First-principles data

Al2Pd5Np [I4/mmm]
functional: r2SCAN
calculated density: 10.58 g/cc
formation energy ΔEcp relative to the most competing phases: -35 meV atom⁻¹
atomisation energy per atom: 4.86 eV/atom
DOS(EF): 0.30 per eV per atom

GaZr16Si7 [I422]
functional: r2SCAN
calculated density: 6.12 g/cc
formation energy ΔEcp relative to the most competing phases: 0 meV atom⁻¹
atomisation energy per atom: 6.06 eV/atom
DOS(EF): 0.49 per eV per atom

IrAgS2 [R-3m]
functional: r2SCAN
calculated density: 7.71 g/cc
formation energy ΔEcp relative to the most competing phases: -3 meV atom⁻¹
atomisation energy per atom: 4.37 eV/atom

Rh3Te2 [Cmcm]
functional: r2SCAN
calculated density: 10.39 g/cc
formation energy ΔEcp relative to the most competing phases: 36 meV atom⁻¹
atomisation energy per atom: 4.45 eV/atom
DOS(EF): 0.62 per eV per atom

Ra3Y4O9 [R-3]
functional: r2SCAN+rVV10
calculated density: 7.06 g/cc
formation energy ΔEcp relative to the most competing phases: -20 meV atom⁻¹
atomisation energy per atom: 6.48 eV/atom

SiTe [Pnma]
functional: r2SCAN+D4
calculated density: 4.81 g/cc
formation energy ΔEcp relative to the most competing phases: 349 meV atom⁻¹

NiAs-type NiBi [P63/mmc]
functional: r2SCAN
calculated density: 11.55 g/cc
formation energy ΔEcp relative to the most competing phases: 31 meV atom⁻¹
atomisation energy per atom: 3.42 eV/atom
DOS(EF): 0.63 per eV per atom

ThONH [P21/m]
functional: r2SCAN
calculated density: 8.57 g/cc
formation energy ΔEcp relative to the most competing phases: 54 meV atom⁻¹
atomisation energy per atom: 6.16 eV/atom

Cu2Pd5Sb [I4/mmm]
functional: r2SCAN
calculated density: 11.05 g/cc
formation energy ΔEcp relative to the most competing phases: 6 meV atom⁻¹
atomisation energy per atom: 4.12 eV/atom
DOS(EF): 0.52 per eV per atom

SnTl2Li2Te4 [P42/mcm]
functional: r2SCAN+rVV10
calculated density: 5.88 g/cc
formation energy ΔEcp relative to the most competing phases: 70 meV atom⁻¹
atomisation energy per atom: 2.89 eV/atom

PdNa2Se2 [Cmc21]
functional: r2SCAN
calculated density: 4.58 g/cc
formation energy ΔEcp relative to the most competing phases: -38 meV atom⁻¹
atomisation energy per atom: 3.21 eV/atom

pyrite-type RhTe2
functional: r2SCAN
calculated density: 8.66 g/cc
formation energy ΔEcp relative to the most competing phases: 37 meV atom⁻¹
atomisation energy per atom: 3.76 eV/atom
DOS(EF): 0.66 per eV per atom
experimental value: density 8.89 g/cm³ (pyrite, polycrystal, X-ray density from lattice parameter)

Bi3SeS3 [P21/m]
functional: r2SCAN+rVV10
calculated density: 6.76 g/cc
formation energy ΔEcp relative to the most competing phases: 123 meV atom⁻¹
atomisation energy per atom: 3.10 eV/atom
DOS(EF): 0.27 per eV per atom

AuPt8La3 [R3m]
functional: r2SCAN
calculated density: 15.54 g/cc
formation energy ΔEcp relative to the most competing phases: -25 meV atom⁻¹
atomisation energy per atom: 6.08 eV/atom
DOS(EF): 0.56 per eV per atom

InZnNd [P63/mmc]
functional: r2SCAN
calculated density: 7.34 g/cc
formation energy ΔEcp relative to the most competing phases: -18 meV atom⁻¹
DOS(EF): 0.47 per eV per atom

Ge5Te6 [C2/m]
functional: r2SCAN+rVV10
calculated density: 6.33 g/cc
formation energy ΔEcp relative to the most competing phases: 53 meV atom⁻¹
atomisation energy per atom: 3.22 eV/atom
DOS(EF): 0.54 per eV per atom

TaSe5 [Cmcm]
functional: r2SCAN+rVV10
calculated density: 6.42 g/cc
formation energy ΔEcp relative to the most competing phases: 74 meV atom⁻¹
atomisation energy per atom: 4.08 eV/atom
DOS(EF): 0.24 per eV per atom

InCo2Zr2 [P4/mbm]
functional: r2SCAN
calculated density: 7.91 g/cc
formation energy ΔEcp relative to the most competing phases: 1 meV atom⁻¹
atomisation energy per atom: 4.99 eV/atom
DOS(EF): 0.74 per eV per atom

Os3MnY2 [P63/mmc]
functional: r2SCAN
calculated density: 12.44 g/cc
formation energy ΔEcp relative to the most competing phases: -18 meV atom⁻¹
atomisation energy per atom: 6.30 eV/atom
DOS(EF): 0.79 per eV per atom

Ni3Ti2Si [P63/mmc]
functional: PBEsol
calculated density: 6.80 g/cc
formation energy ΔEcp relative to the most competing phases: 25 meV atom⁻¹
DOS(EF): 0.97 per eV per atom

Pt4Sc3Li [Im-3m]
functional: r2SCAN+rVV10
calculated density: 11.59 g/cc
formation energy ΔEcp relative to the most competing phases: 59 meV atom⁻¹
atomisation energy per atom: 5.96 eV/atom
DOS(EF): 0.44 per eV per atom

Zr6CN [P-31c]
functional: r2SCAN
calculated density: 6.36 g/cc
formation energy ΔEcp relative to the most competing phases: 67 meV atom⁻¹
atomisation energy per atom: 6.56 eV/atom
DOS(EF): 0.80 per eV per atom

TaBa2N3 [C2/c]
functional: r2SCAN
calculated density: 6.79 g/cc
formation energy ΔEcp relative to the most competing phases: -256 meV atom⁻¹
atomisation energy per atom: 5.70 eV/atom

WAl6Sr4O16 [I-43m]
functional: r2SCAN
calculated density: 3.65 g/cc
formation energy ΔEcp relative to the most competing phases: 22 meV atom⁻¹
atomisation energy per atom: 6.25 eV/atom

PtSrSb [P-6m2]
functional: r2SCAN
calculated density: 8.29 g/cc
formation energy ΔEcp relative to the most competing phases: 6 meV atom⁻¹
atomisation energy per atom: 4.42 eV/atom
DOS(EF): 0.46 per eV per atom

In2Se5 [C2/m]
functional: r2SCAN+rVV10
calculated density: 5.42 g/cc
formation energy ΔEcp relative to the most competing phases: 55 meV atom⁻¹
atomisation energy per atom: 3.10 eV/atom

W16SnBa7O48 [Cm]
functional: r2SCAN+U
calculated density: 7.08 g/cc
formation energy ΔEcp relative to the most competing phases: 75 meV atom⁻¹

Ga3NbZr4 [I4/mcm]
functional: r2SCAN
calculated density: 7.17 g/cc
formation energy ΔEcp relative to the most competing phases: 1 meV atom⁻¹
atomisation energy per atom: 5.28 eV/atom
DOS(EF): 0.64 per eV per atom

D03 GaFe3
functional: r2SCAN
calculated density: 8.11 g/cc
formation energy ΔEcp relative to the most competing phases: 66 meV atom⁻¹
atomisation energy per atom: 4.27 eV/atom
DOS(EF): 1.19 per eV per atom

Nb15SnSr24O64 [R3m]
functional: r2SCAN
calculated density: 4.71 g/cc
formation energy ΔEcp relative to the most competing phases: 86 meV atom⁻¹
atomisation energy per atom: 6.19 eV/atom
DOS(EF): 0.18 per eV per atom

Fe3Ni2 [P4/mmm]
functional: r2SCAN
calculated density: 8.38 g/cc
formation energy ΔEcp relative to the most competing phases: 19 meV atom⁻¹
atomisation energy per atom: 4.72 eV/atom
DOS(EF): 0.67 per eV per atom

CdMgPbO4 [Imma]
functional: r2SCAN
calculated density: 7.20 g/cc
formation energy ΔEcp relative to the most competing phases: 2 meV atom⁻¹
atomisation energy per atom: 4.07 eV/atom